Simulation summary

amorphous Si3N4 with 4.3 NH2 and 4.3 NH per nm², RuO4 adsorbed on a full inhibitor layer of trichloro(propyl)silane (bound by Si(nPr)Cl3 + H* → SiC3H7Cl2* + HCl; 2.6 per nm²), less one molecule per cell,, 1.16 nm² cell by r2SCAN+rVV10 (remark: one patch of a glass that a learned potential made; the slab has a lower form) => closest O···H contact, O of the molecule to H of the surface 2.07 Å, z-position of the precursor Ru relative to the top heavy atom of the undisturbed layer -2.1 Å, net Bader charge of the adsorbed molecule -0.26 e
reaction of the SnO2 model cluster Sn(OH)3-OSn(OH)3 with HF2⁻ and NH4⁺ in water that breaks the Sn–O bond, 3 additional explicit water molecules, 1 M preassociated etchant, incoming ligand binds to the metal first by ωB97M-V/C-PCM//B3LYP-D4 (remark: this method missed its lab check; the change with temperature is unreliable; the metal has fewer neighbors than in many solids, so may react far more easily than its film; the metal may hold too few waters; ωB97M-V's barriers on metals are below measured ones; forms with a further bridge, which can be much lower, were left out) => log₁₀(k_TST/s⁻¹) per bond (80 °C, [preassociated etchant] = 1 M) 4.5
subsurface F_i in CoSi2(111) (Si termination), 2.0 fluorine atoms per nm², in the most stable of the sites lying 2.58 to 5.16 Å under the surface by rev-vdW-DF2 => frozen-host frequency of the lowest-lying of the three vibrational modes of the fluorine atom 165 cm-1, middle of three vibrational eigenfrequencies with only the F atom free to move 359 cm-1, highest of the three vibrational frequencies of F (host atoms fixed) 440 cm-1
CoSi (space group P213, #198), Mg dopant on a Co site (Mg_Co) by RPBE + defect scattering theory (remark: not checked against measurements; only the initial slope, as a whole at.% may add far less; may not be converged with the cell's size) => Δρ0/c in the dilute limit 660 μΩ cm per at.%
the 180° domain wall on (100) in tetragonal PbTiO3, at -1% biaxial strain across the polar axis by r2SCAN+rVV10 (remark: this method missed its lab check) => domain wall width 2ξ from a tanh fit 2.5 Å
pair of neutral Kr and I atoms in vacuum, collision: head-on, energy: CM frame, electronic state: lowest found by scalar-relativistic ωB97M-V (remark: not checked against measurements) => minimum interatomic separation R_min in a collision at 1 eV 2.596 Å, minimum interatomic separation R_min in a collision at 3 eV 2.293 Å, minimum interatomic separation R_min in a collision at 10 eV 1.933 Å, minimum interatomic separation R_min in a collision at 30 eV 1.592 Å, minimum interatomic separation R_min in a collision at 100 eV 1.246 Å, minimum interatomic separation R_min in a collision at 300 eV 0.952 Å
ion-pair production in the gas phase (e + AlCl(NH3) → Al(NH3)⁺ + Cl⁻ + e) by ωB97M-V//ωB97X-D3(BJ) (remark: not checked against measurements) => 0 K thermochemical limit for the reaction 6.39 eV
gaseous Ir(CO)(CNMe), name: carbonyl(methyl isocyanide)iridium by ωB97M-V//ωB97X-D3(BJ) => iridium 5d content of the orbital vacated by vertical electron removal 49 %, iridium 6s content of the orbital vacated by vertical electron removal 47 %, √⟨r²⟩ of the orbital emptied upon vertical ionization 1.5 Å
the gas-phase dissociative electron attachment e⁻ + C3H8 → iPr⁻ + H, parent molecule: propane by CCSD(T)//ωB97X-D3(BJ) (remark: not checked against measurements) => 0 K thermochemical limit for the reaction 4.38 eV
elementary step *CH3N → *CH2N + *H on tetragonal-phase MoSi2(110) with mixed Mo/Si termination by optB88-vdW//rev-vdW-DF2 (remark: not checked against measurements) => reaction energy with each species adsorbed separately 0.37 eV
clean Ru(0001), (cyclopentadienyl)trimethoxohafnium adsorbed on a full inhibitor layer of bis(dimethylamino)dimethylsilane (bound by SiMe2(NMe2)2 → SiC6H17N2* + ½ H2; 1.9 per nm²), 1.57 nm² supercell by transition-state theory on optB88-vdW//r2SCAN+rVV10 (remark: not checked against measurements; with estimated vibrations) => Ea(molecular desorption, 250 °C) in the Arrhenius rate law 0.79 eV, log10 of the rate coefficient for molecular desorption in s⁻¹ at 150 °C 8.9, log10 of the rate coefficient for molecular desorption in s⁻¹ at 250 °C 10.7, log10 of the rate coefficient for molecular desorption in s⁻¹ at 350 °C 11.9
gas-phase dissociation W(vinyl)Cl5⁺ (rearranged) → W(vinyl)Cl4 + Cl⁺ by ωB97M-V//ωB97X-D3(BJ) (remark: not checked against measurements) => fragmentation energy at 0 K 7.44 eV
TS2 for cleavage of the Si–O bond of the SiO2 model cluster Si(OH)F2-OSiH3 by H3PO4 in water, 3 further explicit waters, etchant at 1 mol/L, associative path; at this point: H transfer by B3LYP-D4/C-PCM => length of the Si–O bond to the leaving group 1.827 Å, imaginary frequency magnitude 344 cm-1
bare amorphous InGaZnO4, surface In atom (bonded to 3 O; 0.9 Å below the adsorbate-free surface's top heavy atom) beside reacted AlMe2Cl (split into CH3AlCl (on O) and CH3 (on O)), coverage 0.86 per nm² by r2SCAN ΔSCF on r2SCAN+rVV10 geometries (remark: its lab check passed, but had no case like this; one small patch, and a learned potential made the glass; its calibration, in a metal, may not carry over; other products may be lower) => indium 3d5/2 ionisation energy referred to the adsorbate-free surface's vacuum level after calibration against a single measured line 450.95 eV
Si2N2O (space group Cmc21, #36), O-site vacancy (V_O), ground-state configuration in each charge state by r²SCAN (remark: not checked against measurements) => lowest eigenvalue of the elastic dipole tensor in charge state +2, with the Fermi level at the VBM (positive for lattice expansion) -4.4 eV, intermediate principal double-force moment of the defect (elastic dipole, positive = expansive), charge +2, Fermi level at the top of the valence band 2.0 eV, most positive principal value of the elastic dipole tensor for charge state +2, Fermi level pinned at the VBM (positive for an expansive defect) 6.3 eV
amorphous indium gallium zinc oxide with an atomic ratio of In:Ga:Zn = 2:2:1, O atom (neighbours Ga at 1.86 Å (which has 5 O), Ga at 1.88 Å (4 O), Zn at 2.13 Å (5 O)), defect-free, melt-quenched sample 2, broadened by 1 eV, energy scale aligned to the experimental peak of ZnO by r2SCAN with a full core hole (remark: not checked against measurements; a learned potential made the glass) => oxygen K-edge photoabsorption cross section at peak 1 of 4 0.88 Mb, σ_abs at O K-edge peak 2 of 4 1.18 Mb, O K-edge absorption cross section at the 3rd of 4 peaks 0.88 Mb, σ_peak (O K-edge, peak 4 of 4) 0.39 Mb
amorphous indium gallium zinc oxide with an atomic ratio of In:Ga:Zn = 4:2:3, hydroxyl's O at interstitial H (charge -1; with two electrons trapped on metals) by HSE06 on r2SCAN geometries (remark: such values missed their lab check; a learned potential made the glass; most sites may ionize in a larger cell; some sites include a lasting rearrangement of the glass; most sites are probably less stable than at charge +1) => unsigned ¹⁷O QCC (C_Q), avg. of the 5 O(2 In, 1 Zn) sites 5.11 MHz, size of the quadrupole coupling C_Q of ¹⁷O (mean over the 3 sites where it's bonded to 3 In) 5.09 MHz, unsigned ¹⁷O QCC (C_Q), avg. of the 4 O(1 In, 2 Zn) sites 5.28 MHz
monoclinic ZrO2, interstitial O (O_i), charge +1, spin 1/2, about C1 symmetry, nucleus: O with 1 O at 1.36 Å and 3 Zr at 2.19 to 2.79 Å, part of the defect and with the most spin by HSE06 (remark: this charge is never the stable one; the sign means little, as η is near 1) => CQ(¹⁷O) 14.6 MHz, asymmetry parameter η 0.92
Si0.5Ge0.5(100)-(2×1), with one Cl on each dimer atom, after adsorbing 6.5 O per nm², 1.23 nm² cell by HSE06//r2SCAN+rVV10 (remark: a rebuilt layer, which a real surface needn't reach; one random arrangement of the alloy; r2SCAN+rVV10 missed its lab check on level shifts) => change in the vacuum level from the unmodified surface, with potentials aligned deep in the slab -0.19 eV
clean monoclinic ZrO2(-111) surface, reaction Zr(tfac)* + Htfac(g) → Zr(tfac)2* + H* (on O) (tfac = trifluoroacetylacetonate) at a top Zr atom (originally bonded to 6 O), 1.33 nm² surface cell by r2SCAN+rVV10 (remark: not checked against measurements; a state may be metastable; crowded by its periodic images) => ΔE of ligand uptake -2.10 eV
beta-Ga2O3 (space group C2/m, #12), Ni dopant on a Ga site (Ni_Ga), 6-fold O-coordinated Ga site, mean distance 2.00 Å, total magnetic moment 0 μB for q = +1 and 1 μB for q = 0 by HISS (remark: the host also self-traps holes; such values missed their lab check) => Eem for hole capture at q = 0 (vertical, if radiative) 0.11 eV, vertical hole photoionization energy of the defect in charge state +1 2.40 eV
La-doped, O-deficient tetragonal ZrO2 (P42/nmc) with La on 6.25% of cation sites and compensating vacancies on 1.56% of O sites, epitaxially strained to the (111) plane of the polar phase at +3% biaxial strain, in its own lowest-energy orientation, single Zr30La2O63 SQS by r²SCAN (remark: not checked against measurements; the tetragonal cell is distorted, and is tetragonal only on average) => direction-averaged optical permittivity 4.90
Y-substituted wurtzite Ga0.75Sc0.25N (12.5% cation-site substitution), fully relaxed, single Ga30Sc12Y6N48 SQS by r²SCAN (remark: not checked against measurements) => ε11^S (static, ⊥ c) 11.23, c-axis static dielectric constant, strain-clamped 15.09
reaction Al(C2H5)(hfac)* → Al(hfac)* + C2H5* on Al-terminated θ-CuAl2(001), hfac: hexafluoroacetylacetonate by harmonic transition-state theory on RPBE//rev-vdW-DF2 => log10 of the rate constant of the forward reaction in s⁻¹ at 200 °C 1.3, log10 of the rate constant of the forward reaction in s⁻¹ at 300 °C 3.3, log10 of the rate constant of the forward reaction in s⁻¹ at 400 °C 4.7, log10(k_rev/s⁻¹) at 300 °C, per site at unit coverages 11.1
shorted BaTiO3 FeCAP (P4mm phase, (001) orientation) with MoO2-terminated SrMoO3(001) on both sides, 17 cation planes with BaO outermost, SrMoO3 (Pm-3m perovskite) strained to the film's in-plane cell, sharp-interface monodomain model by r2SCAN+rVV10 (remark: not checked against measurements; carriers spilled into the film in r2SCAN+rVV10, so barriers and fields reflect a pinned band edge, not the interface) => OOP polarization at E = 0 for the atomic configuration at the center of the film 24.9 μC/cm², electric displacement field at the center of the film 24.0 μC/cm²
clean Co(0001), reaction HfCp(NMe2)3 → Hf(NMe2)3* + C5H5* (HfCp(NMe2)3 = (cyclopentadienyl)tris(dimethylamido)hafnium), lateral cell area 0.84 nm², under 10 Pa of gas by transition-state theory on r2SCAN+rVV10 (remark: this method missed its lab check on sticking probabilities; crowded by its periodic images; from a constrained structure, not a true saddle; with estimated vibrations) => lg(A/s⁻¹) for the forward reaction of the adsorbed reactant, T = 250 °C 17.3, log10 of the rate constant from the adsorbed state in s⁻¹ at 250 °C 7.9
pristine TiO2-terminated (001) facet of SrTiO3 in its tetragonal phase, etch step Cl2(g) → Cl (on 1 O and 1 Ti) + Cl (on 1 Ti) (Cl2 breaking its Cl-Cl bond), 1.21 nm² surface cell by HSE06-D3(BJ)//r2SCAN+rVV10 (remark: not checked against measurements) => adsorption energy before reaction (negative if bound) -0.60 eV, reaction energy referenced to the separated reactants -1.27 eV
(110) surface of molybdenum with a 2×1 superstructure of oxygen in threefold hollows at half-monolayer coverage, C atom (bonded to H, N and 2 C; one of 2 alike) of intact adsorbed SiH3(NiPr2), at a coverage of 0.89/nm² by r2SCAN ΔSCF on r2SCAN+rVV10 geometries (remark: not checked against measurements; at best metastable, as a reacted form is lower) => initial-state part of the C 1s shift (relative to C bonded to H, N and 2 C in gaseous SiH3(NiPr2), after adding the adsorbate-free surface's work function) 1.03 eV
hexagonal GaN, diffusion of Ga-site La via Ga vacancies, path: the lowest for long-range travel within one plane, charge -3 by r²SCAN (remark: a rival form or path lies close; it may have changed its form; not checked against measurements) => Em at -2% biaxial (001) in-plane strain 2.831 eV
Rh (space group Fm-3m), Re migration by the vacancy mechanism, path: the lowest for long-range travel, on Rh's site, paired with a vacancy of Rh by PBEsol (remark: a rival form or path lies close; this method missed its lab check) => volume of migration, defined as +∂Em/∂p 2.5 Å^3, strain derivative of the migration barrier for biaxial strain in the (111) plane (tensile positive), minimum over orientations -83 meV/%, rate of change of the diffusion barrier with equibiaxial tensile strain in the (111) plane, highest value over orientations -53 meV/%, smallest signed change in migration barrier per unit tensile strain over all orientations, uniaxial stress along [100] -124 meV/%, upper limit over orientations of the slope of hopping barrier versus tensile strain, uniaxial loading along [100] 35 meV/%
aqueous [Ni(C2H7NO)2(H2O)2]²⁺, octahedral, triplet, ligand bound by 2 alcohol OH and 2 amine N, protonated at coordinated alcohol O ×2; ligand, in any protonation state: ethanolamine by B3LYP-D4/C-PCM with no outer waters => shortest bond length from Ni to the ligand's amine N 2.076 Å, longest bond length from Ni to the ligand's amine N 2.083 Å, shortest bond length from Ni to the ligand's alcohol OH 2.120 Å, longest bond length from Ni to the ligand's alcohol OH 2.127 Å, r_min(Ni–O_water) 2.114 Å, maximum Ni–O distance to coordinated water 2.127 Å
zinc-blende CdTe (space group F-43m, #216), H–As complex (H_i–As_Te), charge 0, C3v symmetry, local vibrational mode: the 3rd highest of 3, mostly of atoms other than the defect's H, 2-fold degenerate by r²SCAN => normalized kinetic energy distribution (KED) weight in the mode for a neighboring As atom 1.53 Å away from the defect's H 0.71, modal KE fraction (nearby Cd, maximum of 3 values) 0.09, modal KE fraction (nearby Cd, 2nd highest value of 3) 0.09, mode kinetic energy fraction on the 3rd-largest contributor of 3 nearby Cd atoms 0.09, fractional contribution of the defect's hydrogen atom to the kinetic energy of the mode 0.02